Calculated properties

Within rev-vdW-DF2, BC adsorbed on Al-terminated γ-TiAl(110) (remark: this method missed its lab check) is found to have a ΔE_form with BH3, CH4 and H2 gases as the energy reference of 0.28 eV.
Within r2SCAN meta-GGA, O interstitial in 1:4:1 (In:Ga:Zn) amorphous In-Ga-Zn oxide (site with a peroxide configuration at q = 0, one O bonded to two In (2.19, 2.19 Å), the other to Ga (1.87 Å) and In (2.27 Å), E_F at the CBM, referenced to ½O2) (remark: a learned potential made the glass; not checked against measurements, and a related check on crystals missed; one site in one model; includes a lasting rearrangement of the glass) is found to have a formation energy at charge -2 of -2.14 eV.
Mo(CO)* on the Si-terminated hexagonal MoSi2(10-11) surface was studied in rev-vdW-DF2 (remark: this method missed its lab check), where its ΔE_f [Mo(s), CH4(g), H2O(g), H2(g) reference] equals 2.18 eV.
an interstitial N2 molecule in amorphous InGaZnO4 of low density (5.24 g/cm³) (at a site beside a void where it rests at charge 0 as an N2 molecule, with N bonded to no metal, and N bonded to no metal, Fermi level at the conduction band minimum, against N2 gas) was studied in r2SCAN meta-GGA (remark: a learned potential made the glass; not checked against measurements; without dispersion; one site in one model), where its formation energy at charge 0 equals -0.16 eV.
CHCHNH2* on Al/Ni-terminated NiAl(110) was studied in RPBE//rev-vdW-DF2 (remark: the same calculation in rev-vdW-DF2 missed its lab check), where its ΔE_form with CH4, NH3 and H2 gases as the energy reference equals 3.50 eV.
Within rev-vdW-DF2, SiH3 adsorbed on Ni/Si-terminated NiSi(111) precovered with 5.2 CH3 per nm² (1.16 nm² cell) (remark: this method missed its lab check on clean surfaces) is found to have a formation energy (reference species: SiH4(g), H2(g)) of -0.38 eV and a weakening of adsorption relative to the clean surface (positive if weaker) of 0.50 eV.
Within DD-PBE0, interstitial Cl in amorphous In-Ga-Zn oxide (In:Ga:Zn = 2:1:1) (at a site where it rests at charge -1 as a chloride ion, with Cl bonded to Zn at 2.33 Å, Zn at 2.60 Å, Fermi level at the conduction band minimum, against ½Cl2) (remark: a learned potential made the glass; not checked against measurements; one site in one model) is found to have a formation energy at charge -1 of -1.55 eV.
a single nitrogen vacancy near the interface of fully strained Al0.25Ga0.75N on (0001)-oriented GaN (6.2 Å into the GaN from interface 2, the N face, (000-1), of GaN against Al0.25Ga0.75N, at a site bonded to 4 Ga, Fermi level at the VBM of GaN, against N2 molecules) was studied in r2SCAN meta-GGA (remark: one site in one model; not checked against measurements), where its formation energy of the defect with charge q = +3 equals 2.00 eV, its formation energy of the defect with charge q = +2 equals 1.94 eV, its formation energy of the defect with charge q = +1 equals 1.83 eV, its formation energy of the defect with charge q = 0 equals 4.27 eV and its formation energy of the defect with charge q = -1 equals 6.87 eV.
Within RPBE//rev-vdW-DF2, CH2CCCHCHC* on Al/Ir-terminated IrAl(110) (remark: the same calculation in rev-vdW-DF2 missed its lab check) is found to have a formation energy (reference species: CH4(g), H2(g)) of 9.03 eV.
Within optB88-vdW//rev-vdW-DF2, PO adsorbed on the Mo(110) surface (remark: the same calculation in rev-vdW-DF2 missed its lab check) is found to have a ΔE_form with H2O, PH3 and H2 gases as the energy reference of -2.51 eV.
Within r2SCAN meta-GGA, one excess H2O in molecular or dissociated (2 OH) form in a-InGaZnO (In/Ga/Zn = 10/1/1) (at a site beside a void where it rests at charge 0 as two hydroxyls, with O bonded to In at 2.12 Å, In at 2.14 Å, and O bonded to In at 2.12 Å, In at 2.18 Å, Fermi level at the conduction band minimum, against water vapour) (remark: a learned potential made the glass; not checked against measurements, and a related check on crystals missed; without dispersion; one site in one model) is found to have a formation energy at charge 0 of -1.60 eV.
interstitial H near the Si4O5N2/Si(001) interface (1.3 Å into the Si from interface 1, bonded to 1 Si at charge +1, bonded to 1 Si at charge -1, Fermi level at the VBM of Si, against H2 molecules) was studied in r2SCAN meta-GGA (remark: one site in one model; a lower state of another sort isn't counted; not checked against measurements), where its formation energy of the defect with charge q = 0 equals 1.06 eV.
O interstitial near the amorphous HfO2/amorphous In3GaZn2O8 interface (0.4 Å into the amorphous In3GaZn2O8 from interface 1, bonded to 1 Hf + 1 O + 2 Zn at charge 0, bonded to 2 In + 2 Zn at charge -2, Fermi level at the VBM of amorphous In3GaZn2O8, against O2 molecules) was studied in r2SCAN meta-GGA (remark: one site in one model; not checked against measurements), where its formation energy of the defect with charge q = 0 equals 0.80 eV.
CH3CNHCH3/δ-Ni2Si(100) (Ni-terminated, axes b < a < c) was studied in optB88-vdW//rev-vdW-DF2 (remark: the same calculation in rev-vdW-DF2 missed its lab check), where its ΔE_form with CH4, NH3 and H2 gases as the energy reference equals 2.16 eV.
Within DD-PBE0, F interstitial in 4:2:3 (In:Ga:Zn) amorphous In-Ga-Zn oxide (averaged over sites, Fermi level at E_C, chemical potential from ½F2) (remark: a learned potential made the glass; not checked against measurements) is found to have a formation energy at charge -1 of -3.52 eV.
cyclo[CH2CH2CH2CHCHCH]* on Al-terminated RuAl(100) was studied in rev-vdW-DF2 (remark: this method missed its lab check), where its formation energy (reference species: CH4(g), H2(g)) equals 4.49 eV.
Within HISS, a-InGaZnO (In:Ga:Zn = 4:1:1) with one O atom replaced by N (for E_F at the conduction band minimum and ½N2 and ½O2 reservoirs, at the oxygen site formerly bound to indium at 2.07, 2.10 and 2.23 Å) (remark: a learned potential made the glass; not checked against measurements, and a related check on crystals missed; one site in one model) is found to have a formation energy at charge +1 of 4.96 eV and a formation energy at charge -1 of 4.25 eV.
NH2NH on the (211) surface of rhodium precovered with 9.4 NH species per nm² (in-plane cell area 1.07 nm²) was studied in optB88-vdW//rev-vdW-DF2 (remark: the same calculation in rev-vdW-DF2 missed its lab check on clean surfaces), where its formation energy (reference species: NH3(g), H2(g)) equals 1.32 eV and its weakening of adsorption relative to the clean surface (positive if weaker) equals 1.00 eV.
Within rev-vdW-DF2, Ta(CH3NCH2)(N(CH3)2)4 adsorbed on Al-terminated Al3Ta(110) (remark: this method missed its lab check) is found to have a ΔE_f [Ta(s), CH4(g), NH3(g), H2(g) reference] of 7.59 eV.
CH2C(C)C(CHC)CHCHCC adsorbed on the Ru(10-11) surface was studied in r2SCAN+rVV10//rev-vdW-DF2 (remark: the same calculation in rev-vdW-DF2 missed its lab check), where its formation energy (reference species: CH4(g), H2(g)) equals 10.13 eV.
Within DD-PBE0, N on O's site in amorphous In-Ga-Zn oxide (In:Ga:Zn = 5:1:6) (at an O site originally bonded to Ga at 1.82 Å, Zn at 1.85 Å, In at 2.06 Å, Fermi level at the conduction band minimum, against ½N2 and ½O2) (remark: a learned potential made the glass; not checked against measurements, and a related check on crystals missed; one site in one model) is found to have a formation energy at charge +1 of 5.16 eV and a formation energy at charge -1 of 3.60 eV.
Within RPBE//rev-vdW-DF2, OH* on Co/Si-terminated CoSi(100) (remark: the same calculation in rev-vdW-DF2 missed its lab check) is found to have a formation energy (reference species: H2O(g), H2(g)) of -0.54 eV.
RhCp(CO) adsorbed on Al/Rh-terminated RhAl(110) was studied in r2SCAN+rVV10//rev-vdW-DF2 (remark: the same calculation in rev-vdW-DF2 missed its lab check), where its ΔE_f [Rh(s), CH4(g), H2O(g), H2(g) reference] equals 6.72 eV.
Within rev-vdW-DF2, Ti(CH3)Cp2 adsorbed on Si-terminated C54-TiSi2(111) (remark: this method missed its lab check; some starts fell apart, so it may be short-lived) is found to have a formation energy relative to Ti(s), CH4(g) and H2(g) of 9.66 eV.